Crystal  Space group  Method  Formation energy [eV/atom]
K2TlBi  Pbcm  r²SCAN+rVV10  -0.41
SrCa2Sn9  P4/mmm  DFT (r2SCAN)  -0.36
Pd3Au12In  P4/mmm  DFT (r2SCAN)  -0.10
CuAg5Zn2  Amm2  DFT (r2SCAN)  0.02
Ca2InAlSe5  Cmc21  r²SCAN+rVV10  -1.48
Mg8NiPt2  C2/m  DFT (r2SCAN)  -0.42
Zr3CSb  Cmcm  DFT (r2SCAN)  -0.90
Na3Li3CrBr8  C2/m  r²SCAN+U+rVV10  -1.59
PdSbO4  Cmmm  DFT (r2SCAN)  -1.02
RbCdCrBr6  P312  r²SCAN+U+rVV10  -1.21
Sr2Pt2ZnAl  Ibam  DFT (r2SCAN)  -0.85
RaZn2As2  I4/mmm  DFT (r2SCAN)  -0.77